Computed values

Task: estimate the r2SCAN result for K2TeI2Cl4 in I4/m.
Answer: calculated E_P at the smallest direct gap 2.61 eV

Task: estimate the r2SCAN+rVV10 result for Cs2NiAs2 in Cmcm.
Answer: calculated E_P at the smallest direct gap 0.02 eV

Q: What does r2SCAN give for ZrOSe in P4/nmm?
A: The calculated E_P at the smallest direct gap is 0.00 eV and the calculated energy of the absorption threshold above the fundamental gap is 0.52 eV.

Q: What does r2SCAN+rVV10 give for InGaSe2 in R3m?
A: The calculated E_P at the smallest direct gap is 2.60 eV.

Task: estimate the r2SCAN+rVV10 result for Li3AgTe4 in Pnma.
Answer: calculated E_P at the smallest direct gap 0.34 eV

Task: estimate the r2SCAN result for Ti4Nb2O13 in C2/c.
Answer: calculated E_P at the smallest direct gap 0.00 eV

Q: What does r2SCAN give for scheelite-type potassium tetraoxorhenate(VII) (gap: HSE06, wavelength: 589, thickness: 500)?
A: The calculated E_P at the smallest direct gap is 0.00 eV.

Task: estimate the r2SCAN+rVV10 result for CsNbSe2S in Cmc21.
Answer: calculated E_P at the smallest direct gap 0.00 eV

Q: What does r2SCAN+rVV10 give for Rb2ZrTe2Se in Cmc21 (gap: HSE06, wavelength: 589, thickness: 500)?
A: The calculated E_P at the smallest direct gap is 0.02 eV.

Q: What does r2SCAN+rVV10 give for MgSnSeBr2 in Cmcm?
A: The calculated E_P at the smallest direct gap is 1.10 eV.

Task: estimate the r2SCAN result for SrSbO3 in P21/c.
Answer: calculated E_P at the smallest direct gap 2.37 eV

Task: estimate the r2SCAN+rVV10 result for CsSn2Br5 in I4/mcm.
Answer: calculated E_P at the smallest direct gap 2.14 eV

Task: estimate the r2SCAN+rVV10 result for beta-gallium monoselenide.
Answer: calculated E_P at the smallest direct gap 2.80 eV

Q: What does r2SCAN give for trisodium arsenide in P63/mmc?
A: The calculated E_P at the smallest direct gap is 4.33 eV and the calculated energy of the absorption threshold above the fundamental gap is 0.09 eV.

Task: estimate the r2SCAN+rVV10 result for thorium(IV) selenide in Pnma.
Answer: calculated E_P at the smallest direct gap 0.00 eV

Task: estimate the r2SCAN+rVV10 result for SrSbF5 in Pbcm.
Answer: calculated E_P at the smallest direct gap 0.17 eV

Task: estimate the r2SCAN result for RbCd2As2H in I4mm.
Answer: calculated E_P at the smallest direct gap 4.24 eV and calculated energy of the absorption threshold above the fundamental gap 0.21 eV

Q: What does r2SCAN+rVV10 give for Br3F in Cm?
A: The calculated E_P at the smallest direct gap is 0.06 eV.

Task: estimate the r2SCAN result for KAg3O2 in Fd-3m.
Answer: calculated E_P at the smallest direct gap 0.00 eV

Q: What does r2SCAN give for BaBC3N3 in R-3c (gap: HSE06, wavelength: 589, thickness: 500)?
A: The calculated E_P at the smallest direct gap is 0.56 eV.

Q: What does r2SCAN give for germanium disulphide in Pnma (gap: HSE06, wavelength: 589, thickness: 500)?
A: The calculated E_P at the smallest direct gap is 0.00 eV.

Task: estimate the r2SCAN result for As8O11 in P1.
Answer: calculated E_P at the smallest direct gap 0.09 eV

Task: estimate the r2SCAN+rVV10 result for Zn2B2O5 in Cm (gap: HSE06, wavelength: 589, thickness: 500).
Answer: calculated E_P at the smallest direct gap 0.32 eV

Task: estimate the r2SCAN+D4 result for UO2Br2 in Cmmm.
Answer: calculated E_P at the smallest direct gap 0.00 eV